Q: What does r2SCAN meta-GGA give for an O atom (bonded to 2 Ga and 1 Zn at 1.84 to 1.95 Å) (the lower in coupling of 2 such) in amorphous GaZnO_x (Ga/Zn = 1/2) (non-defective cell, melt-quench realization 4) (remark: such values missed their lab check; a learned potential made the glass)?
A: The quadrupole coupling C_Q of ¹⁷O is 3.84 MHz and the field-gradient asymmetry η is 0.36.

Q: What does r2SCAN meta-GGA give for an O atom (bonded to 2 In, 1 Ga and 1 Zn; to 1 In, 1 Ga and 1 Zn without the defect; 3.36 Å from the defect) at an O vacancy (charge +2; the missing O was bonded to 2 Ga and 2 Zn; nearest metals Ga at 1.9 Å, Zn at 2.4 Å, Ga at 2.4 Å, Zn at 2.5 Å and Zn at 3.6 Å) in amorphous In-Ga-Zn oxide (In:Ga:Zn = 2:1:3) (remark: such values missed their lab check; a learned potential made the glass; includes a lasting rearrangement of the glass; the sign means little, as η is near 1)?
A: The quadrupole coupling C_Q of ¹⁷O is 2.92 MHz and the field-gradient asymmetry η is 0.98.

Task: estimate the r2SCAN meta-GGA result for an O atom (bonded to 3 In and 2 Zn; 3.33 Å from the defect) at an O vacancy (charge +2; the missing O was bonded to 4 In; nearest metals In at 2.4 Å, In at 2.4 Å, In at 2.5 Å, In at 2.6 Å and Zn at 3.7 Å) in amorphous InZnO_x (In/Zn = 5/1) (remark: such values missed their lab check; a learned potential made the glass).
Answer: quadrupole coupling C_Q of ¹⁷O 2.70 MHz and field-gradient asymmetry η 0.66

Q: What does LAK on r2SCAN geometries give for an O atom (bonded to 1 In and 2 Ga; 2.98 Å from the defect) at interstitial H (charge -1; as H on metal; nearest metals Ga at 1.6 Å, Ga at 1.8 Å, Zn at 2.8 Å, Ga at 3.1 Å and In at 3.2 Å) in In-Ga-Zn oxide (amorphous, 1:4:1 metal atomic ratio) (remark: such values missed their lab check; a learned potential made the glass; usually not the lowest form at this charge)?
A: The quadrupole coupling C_Q of ¹⁷O is 4.80 MHz.

Q: What does LAK on r2SCAN geometries give for an O atom (bonded to 1 In and 3 Zn; 3.71 Å from the defect) at an O vacancy (charge 0; the missing O was bonded to 1 In and 2 Zn; nearest metals Zn at 1.7 Å, In at 1.8 Å, Zn at 2.3 Å, Zn at 3.4 Å and Zn at 3.5 Å) in amorphous In-Zn oxide (In:Zn = 1:1) (remark: such values missed their lab check; a learned potential made the glass; the structure isn't a minimum in HSE06)?
A: The quadrupole coupling C_Q of ¹⁷O is 3.15 MHz.

Q: What does r2SCAN meta-GGA give for an O atom (bonded to 3 Ga; 2.75 Å from the defect) at an O vacancy (charge 0; the missing O was bonded to 2 In and 1 Ga; nearest metals In at 1.5 Å, Ga at 1.7 Å, Zn at 2.5 Å, In at 2.7 Å and Ga at 3.0 Å) in amorphous InGaZnO4 with a low mass density of 4.75 g cm⁻³ (remark: such values missed their lab check; a learned potential made the glass; includes a lasting rearrangement of the glass)?
A: The quadrupole coupling C_Q of ¹⁷O is 5.36 MHz and the field-gradient asymmetry η is 0.38.

Task: estimate the HSE06 on r2SCAN geometries result for an O atom (bonded to 4 In and 1 Ga at 2.10 to 2.61 Å) in In-Ga-Zn oxide (amorphous, 1:2:1 metal atomic ratio) (non-defective cell, melt-quench realization 7) (remark: such values missed their lab check; a learned potential made the glass).
Answer: quadrupole coupling C_Q of ¹⁷O 1.92 MHz

Task: estimate the LAK on r2SCAN geometries result for an O atom (bonded to 1 In and 3 Zn; 3.88 Å from the defect) at an O vacancy (charge +2; the missing O was bonded to 3 In and 1 Zn; nearest metals In at 2.2 Å, Zn at 2.2 Å, In at 2.5 Å, In at 2.5 Å and Zn at 3.2 Å) in amorphous InZnO_x (In/Zn = 1/2) (remark: such values missed their lab check; a learned potential made the glass; includes a lasting rearrangement of the glass).
Answer: quadrupole coupling C_Q of ¹⁷O -1.02 MHz

Task: estimate the LAK on r2SCAN geometries result for an O atom (of a hydroxyl; neighbours Zn at 2.06 Å (which has 4 O), Zn at 2.31 Å (5 O), In at 2.42 Å (6 O); H at 0.971 Å; 0.97 Å from the defect) at an O vacancy holding two H (charge +2; as one H on metal and a hydroxyl; the missing O was bonded to 4 Zn; nearest metals Zn at 1.9 Å, Zn at 1.9 Å, Zn at 2.0 Å, Zn at 2.0 Å and Ga at 3.6 Å) in In-Ga-Zn oxide (amorphous, 5:1:6 metal atomic ratio) (remark: such values missed their lab check; a learned potential made the glass).
Answer: quadrupole coupling C_Q of ¹⁷O -6.65 MHz and field-gradient asymmetry η 0.41

Q: What does r2SCAN meta-GGA give for an O atom (bonded to 1 Ga and 2 Zn at 1.83 to 1.98 Å) (the higher in coupling of 2 such) in amorphous GaZnO_x (Ga/Zn = 1/5) (non-defective cell, melt-quench realization 5) (remark: such values missed their lab check; a learned potential made the glass; the sign means little, as η is near 1)?
A: The quadrupole coupling C_Q of ¹⁷O is 4.39 MHz and the field-gradient asymmetry η is 0.91.

Task: estimate the HSE06 on r2SCAN geometries result for an O atom (bonded to 2 In and 1 Ga; 3.34 Å from the defect) at an O vacancy holding one H (charge +1; as H on metal; the missing O was bonded to 1 In and 2 Ga; nearest metals Ga at 1.9 Å, Ga at 2.1 Å, In at 2.2 Å, Ga at 3.6 Å and Ga at 3.6 Å) in amorphous InGaO_x (In/Ga = 1/5) (remark: such values missed their lab check; a learned potential made the glass).
Answer: quadrupole coupling C_Q of ¹⁷O 6.50 MHz

Q: What does HSE06 on r2SCAN geometries give for an O atom (bonded to 4 In; 2.91 Å from the defect) at interstitial H (charge +1; as a hydroxyl; nearest metals In at 2.4 Å, In at 2.4 Å, In at 2.8 Å, In at 2.9 Å and In at 2.9 Å) in amorphous In-Ga oxide (In:Ga = 3:1) (remark: such values missed their lab check; a learned potential made the glass)?
A: The quadrupole coupling C_Q of ¹⁷O is -2.59 MHz.